compound, space group, case, method, remark, result
Ta2C, P-3m1, "dissolved Cd, rich limits set by the pure elements or spontaneous vacancies, ignoring other compounds", optB86b-vdW on r²SCAN geometries, not checked against measurements, "equilibrium activation energy of diffusion as an interstitial, from its most stable site (Ta-rich) 7.87 eV; equilibrium activation energy of diffusion as an interstitial, from its most stable site (C-rich) 8.87 eV"
WC, P-6m2, "dissolved Rh, rich limits set by the pure elements or spontaneous vacancies, ignoring other compounds", RPBE on r²SCAN geometries, not checked against measurements, "equilibrium activation energy of diffusion as an interstitial, from its most stable site (W-rich) 9.29 eV; equilibrium activation energy of diffusion as an interstitial, from its most stable site (C-rich) 9.70 eV"